Computed values

We ran DFT-LDA on Ag4I3Cl (Pm-3m) (remark: doubtful: the cell and its end members may not have kept one structure) and found that its formation energy referenced to the Fm-3m phases of AgCl and AgI is 22.61 meV atom⁻¹. When ordered AgI0.5Cl0.5 (P4/mmm) is calculated with GFN1-xTB (tight binding) (remark: doubtful: the cell and its end members may not have kept one structure), the formation energy referenced to the Fm-3m phases of AgCl and AgI is -19.82 meV atom⁻¹.